Calculated properties

We ran HISS on Pd on Ge's site in diamond-cubic Ge (Fd-3m) (net spin 1 μB at charge +1 and 0 μB at charge 0) (remark: the spin is unsure; such values missed their lab check) and found that its free-to-bound emission linewidth at 0 K (electron capture in charge state +1) is 0.09 eV.
We ran PBEsol on r2SCAN geometries on vanadium diffusing by the vacancy mechanism in ZrB2 (zirconium diboride) (P6/mmm, #191) (on the Zr sublattice, in a pair with one Zr vacancy) (remark: the same calculation in r2SCAN missed its lab check; may not be converged with the cell's size) and found that its activation energy of diffusion at a fixed vacancy concentration is 5.40 eV.
We ran LAK on r2SCAN geometries on a Ga atom (bonded to 4 O at 1.80 to 1.90 Å) (the higher in coupling of 2 such) in amorphous ternary oxide containing gallium and zinc in a mole ratio of 2 to 1 (undefected host, quenched structure no. 6) (remark: such values missed their lab check; a learned potential made the glass) and found that its ⁷¹Ga QCC (C_Q) is 24.1 MHz.
When a Fe_i center in B-niobium pentoxide (C2/c, #15) is calculated with r2SCAN with HSE06 band edges (remark: a lower state may be missing), the zero-phonon energy for hole capture at a centre of charge +2 is 2.65 eV, the relaxation energy for hole capture in charge state +2 is 0.97 eV, the average phonon energy ⟨ħω⟩ for hole trapping at a defect of charge +2 is 61 meV, the Huang–Rhys factor S (lower bound, hole capture, q = +2) is 15.9, the classical barrier ΔE_b for non-radiative hole capture in the +2 charge state is 0.73 eV and the emission bandwidth at 300 K for hole capture by a center of charge +2 is 0.63 eV.
When SiH2(NHtBu)2 adsorbed on α-cristobalite SiO2(101) with 4.9 F per nm² (coverage 0.61 per nm², intact) is calculated with r2SCAN+rVV10, the shortest nonbonded distance from H of the adsorbed species to F of the substrate surface is 2.27 Å.
We ran optB88-vdW//rev-vdW-DF2 on the reaction Sc(Me-amd)Cp2* → ScCp2* + Me-amd* on Al/Sc-terminated Al3Sc(111) precovered with 6.9 CH3 per nm² (2.03 nm² cell, Me-amd: N,N'-dimethylacetamidinate) (remark: the same calculation in rev-vdW-DF2 missed its lab check on clean surfaces' barriers; the layer rearranges into a higher form than its reference, and a lower one may exist; DFT didn't follow the whole path; it binds differently on the clean surface; the clean surface's value is doubtful) and found that its E_TS(covered) − E_TS(clean), both relative to the gas phase is 2.93 eV.
We ran RPBE on interstitial P in Co (Fm-3m) (ferromagnetic, under 1 bar each of PH3 and H2, if no compound forms) (remark: not checked against measurements) and found that its base-10 logarithm of the solid solubility of phosphorus at 100 °C in atoms per matrix atom is -18.2, its base-10 logarithm of the solid solubility of phosphorus at 400 °C in atoms per matrix atom is -9.5 and its base-10 logarithm of the solid solubility of phosphorus at 800 °C in atoms per matrix atom is -5.3.
When Mg on Zr's site next to Ta on Zr's site in monoclinic ZrO2 (P21/c) (charge -1) is calculated with DFT-r2SCAN (remark: such values missed their lab check), the ΔE_B(O 1s) w.r.t. perfect bulk (initial-state approx., 1 atom, 1.1 Å from defect center) is -0.27 eV, the ΔE_B(O 1s) w.r.t. perfect bulk (initial-state approx., 1 atom, 1.5 Å from defect center) is -0.29 eV, the ΔE_B(O 1s) w.r.t. perfect bulk (initial-state approx., 1 atom, 2.5 Å from defect center) is 0.35 eV, the ΔE_B(O 1s) w.r.t. perfect bulk (initial-state approx., 1 atom, 2.6 Å from defect center) is -0.57 eV, the ΔE_B(O 1s) w.r.t. perfect bulk (initial-state approx., 1 atom, 2.8 Å from defect center) is -0.13 eV and the ΔE_B(O 1s) w.r.t. perfect bulk (initial-state approx., 1 atom, 2.9 Å from defect center) is -0.64 eV.
When the Al(CH3)2Cl* + CuCl* → Al(CH3)2Cl2* + Cu* step on the (001) facet of the η2 phase of CuAl with Al/Cu termination, Miller indices referred to axes b < c < a is calculated with r2SCAN+rVV10//rev-vdW-DF2 (remark: this method puts whole depositions too far uphill), the ΔE_r (each adsorbed species calculated separately) is 0.70 eV.
We ran r2SCAN+rVV10 on the etch step H(g) → H (on its neighbour Si), with the surface's Ge-Si parted (the first reaction of H• near the Ge-Si dimer bond of (*Si)2(*SiCl)GeCl) on Si0.5Ge0.5(100)-(2×1), with one Cl on each dimer atom (near the site: one Si atom starts bonded to Cl at 2.04, Ge at 2.38, Ge at 2.39, Ge at 2.46 Å, 1.22 nm² cell) (remark: its electronic state is in doubt; one random arrangement of the alloy) and found that its length of the newly formed Si-H bond in the product is 1.49 Å.
We ran r2SCAN+rVV10 on layered hexagonal (held flat) AlN with In on 8.33% of the cation sites and Y on 8.33% of the cation sites (stress-free, one quasi-random Al40In4Y4N48 cell) (remark: not checked against measurements) and found that its lattice constant a is 3.381 Å and its c lattice parameter is 4.333 Å.
We ran rev-vdW-DF2//r2SCAN+rVV10 on the etch step *PH2 + *PH → *P + PH3(g) (PH3 forming from PH2 and a neighbouring PH; once the site has reacted with 3 HCl) on bare (110)-oriented GaP substrate (1.25 nm² supercell) (remark: not checked against measurements; the initial surface may have a lower form; the product's form varies between like surfaces) and found that its reverse barrier height measured from the adsorbed product state is 0.59 eV.
We ran ωB97X-D3(BJ) on the gas-phase formation of ScH3 and HCl from ScH2Cl and H2 by protonolysis and found that its Sc–Cl interatomic distance for the bond that reacts in the first reactant is 2.29 Å, its MBO of the reacting Sc–Cl bond in reactant 1 is 1.01, its Hirshfeld stockholder charge of the first reactant's scandium atom is 0.72 e, its hydrogen-hydrogen internuclear separation in the reacting bond of the second reactant is 0.76 Å and its Mayer bond order (MBO) of the second reactant's reacting H–H bond is 1.00.
When H at an interstitial site in amorphous In-Sn-Zn oxide (In:Sn:Zn = 3:1:2 at. ratio) (average over samples) is calculated with DD-PBE0 (remark: a learned potential made the glass; not checked against measurements), the (+1/-1) transition level below the conduction band minimum (most stable site for each charge state, hydride only for charge -1) is -0.91 eV.
When Er on Hf's site in HfO2 (P42/nmc) is calculated with r2SCAN with HSE06 band edges (remark: this method missed its lab check), the maximum stable charge state, q_max is 1 e and the lowest stable defect charge state is -1 e.
We ran r2SCAN+rVV10 on BN (P63/mmc) (layered hexagonal structure, in shear on (0001) along [2-1-10], other stresses relaxed) and found that its d(B–N) of the most stretched bond at shear strain γ = 12.2% is 1.443 Å and its d(B–N) of the most stretched bond at shear strain γ = 14% is 1.443 Å.